crystal	space group	case	functional	remark	result
In2PAs	Pmn21	+2.25% shear strain between [010] and [001]	DFT (r2SCAN)	-	average nearest-neighbor distance 2.579 Å; minimum first-shell distance around In 2.554 Å; distance from indium to the furthest atom in its first coordination sphere 2.645 Å
alpha-tellurium(IV) oxide	-	ε_[110] = -2.4%, uniaxial	DFT (PBEsol)	doubtful	average nearest-neighbor distance 1.921 Å; minimum first-shell distance around O 1.920 Å
orthorhombic lead germanide (PbGe$_7$)	Pmm2, no. 25	applied [100]–[010] shear of +3%	DFT (r2SCAN)	-	average nearest-neighbor distance 2.493 Å; minimum first-shell distance around Ge 2.448 Å; distance from germanium to the furthest atom in its first coordination sphere 2.691 Å
orthorhombic potassium bismuth hafnium oxide (KBiHf$_2$O$_6$)	Pmm2, no. 25	under uniaxial strain of +3% in the [100] direction, other dimensions fixed	DFT (PBEsol)	-	average nearest-neighbor distance 2.152 Å; minimum first-shell distance around O 1.993 Å; distance from oxygen to the furthest atom in its first coordination sphere 2.762 Å
TaWCO	P3m1	on the lattice of TaWCN	DFT (PBE)	-	average nearest-neighbor distance 1.991 Å; avg. NN distance at the O site (4 neighbors) 2.166 Å
Cs3RbF4	Cmmm	+1.5% uniaxial strain along [100], other dimensions held	DFT (PBE)	-	average nearest-neighbor distance 2.994 Å; minimum first-shell distance around Rb 2.957 Å; distance from rubidium to the furthest atom in its first coordination sphere 2.985 Å
InAlGa2O6	R3	+3% uniaxial strain along [1-100], other dimensions held	DFT (PBE)	-	average nearest-neighbor distance 1.968 Å; minimum first-shell distance around In 2.116 Å; distance from indium to the furthest atom in its first coordination sphere 2.330 Å
4H-stannic selenide	-	-4.5% biaxial (0001) strain at constant perpendicular cell length	PBE+D3(BJ)	-	average nearest-neighbor distance 2.681 Å; minimum first-shell distance around Se 2.680 Å; distance from selenium to the furthest atom in its first coordination sphere 2.683 Å
BN	P-6m2	+2.25% shear strain between [1-100] and [0001]	rev-vdW-DF2	-	average nearest-neighbor distance 1.450 Å; minimum first-shell distance around B 1.450 Å; distance from boron to the furthest atom in its first coordination sphere 1.450 Å
monoclinic Ag$_3$Cu$_3$Sn$_2$ intermetallic	Pm, no. 6	applied [010]–[100] shear of +3%	DFT (PBEsol)	-	average nearest-neighbor distance 2.727 Å; minimum first-shell distance around Ag 2.693 Å; distance from silver to the furthest atom in its first coordination sphere 3.127 Å
monoclinic indium gallium aluminum oxide (In$_2$GaAlO$_6$)	Cm, no. 8	applied [100]–[010] shear of +2.25%	DFT (PBEsol)	-	average nearest-neighbor distance 1.873 Å; minimum first-shell distance around O 1.766 Å; distance from oxygen to the furthest atom in its first coordination sphere 1.870 Å
monoclinic magnesium zinc oxide (Mg$_3$ZnO$_4$)	C2/m, no. 12	-3.6% biaxial (001) strain at constant perpendicular cell length	DFT (PBEsol)	-	average nearest-neighbor distance 2.039 Å; minimum first-shell distance around Zn 2.071 Å; distance from zinc to the furthest atom in its first coordination sphere 2.129 Å
hexagonal C2 Si1 Zr1	P6$_3$mc, no. 186	under uniaxial strain of -2.25% in the [0001] direction, other dimensions fixed	DFT (r2SCAN)	-	average nearest-neighbor distance 1.954 Å; minimum first-shell distance around C 1.864 Å; distance from carbon to the furthest atom in its first coordination sphere 2.104 Å
tetragonal niobium monoarsenide	I4$_1$md, no. 109	+2% biaxial (001) strain at constant perpendicular cell length	DFT (PBEsol)	-	average nearest-neighbor distance 2.632 Å; minimum first-shell distance around As 2.632 Å; distance from arsenic to the furthest atom in its first coordination sphere 2.650 Å
orthorhombic Ge1 Si3 Ti2	C222, no. 21	applied [010]–[001] shear of +5.4%	DFT (r2SCAN)	-	average nearest-neighbor distance 2.537 Å; minimum first-shell distance around Ti 2.553 Å; distance from titanium to the furthest atom in its first coordination sphere 2.854 Å
tungsten molybdenum sulfide (WMoS$_4$)	-	nanosheet, strained +2% along both in-plane axes	DFT (PBEsol)	-	average nearest-neighbor distance 2.407 Å; distance between the outermost atomic planes 3.084 Å; minimum first-shell distance around W 2.403 Å; distance from tungsten to the furthest atom in its first coordination sphere 2.411 Å
ZrTiO4	Pmma	+1.5% uniaxial strain along [010], other dimensions held	DFT (PBEsol)	-	average nearest-neighbor distance 1.992 Å; minimum first-shell distance around Zr 2.038 Å; distance from zirconium to the furthest atom in its first coordination sphere 2.198 Å
Pd2PtCo3O6	C2/m	+1.5% biaxial strain in the (010) plane, other dimensions held	DFT (PBEsol)	-	average nearest-neighbor distance 1.928 Å; minimum first-shell distance around Co 1.894 Å; distance from cobalt to the furthest atom in its first coordination sphere 1.918 Å
VMo4Si10	I4/mmm	+1.6% uniaxial strain along [001], other dimensions held	DFT (PBEsol)	-	average nearest-neighbor distance 2.585 Å; minimum first-shell distance around V 2.573 Å; distance from vanadium to the furthest atom in its first coordination sphere 2.604 Å
cubic strontium magnesium iridium oxide (Sr$_2$MgIrO$_6$)	Fm$\bar{3}$m, no. 225	-3.6% biaxial (001) strain at constant perpendicular cell length	DFT (PBE)	not the ground state	average nearest-neighbor distance 2.070 Å; minimum first-shell distance around Ir 1.894 Å; distance from iridium to the furthest atom in its first coordination sphere 1.935 Å
otavite (cadmium(II) carbonate)	-	+1.5% biaxial (10$\bar{1}$0) strain at constant perpendicular cell length	DFT (r2SCAN)	-	average nearest-neighbor distance 1.499 Å; minimum first-shell distance around Cd 2.318 Å; distance from cadmium to the furthest atom in its first coordination sphere 2.341 Å
WVSe3Te	-	sheet	DFT (PBE)	-	average nearest-neighbor distance 2.556 Å; distance between the outermost atomic planes 3.485 Å; length of lattice vector a 3.383 Å; b lattice parameter 5.894 Å; avg. NN distance at the V site (6 neighbors) 2.554 Å
cubic silicon(IV) oxide	Fd$\bar{3}$m, no. 227	under uniaxial strain of +2.4% in the [111] direction, other dimensions fixed	DFT (PBEsol)	-	average nearest-neighbor distance 1.622 Å; minimum first-shell distance around Si 1.620 Å; distance from silicon to the furthest atom in its first coordination sphere 1.632 Å
indium gallium sulfide (InGaS$_2$)	-	nanosheet, at the lattice parameters of InGaSe$_2$	DFT (PBEsol)	-	average nearest-neighbor distance 2.475 Å; distance between the outermost atomic planes 4.755 Å; avg. NN distance at the S site (3 neighbors) 2.475 Å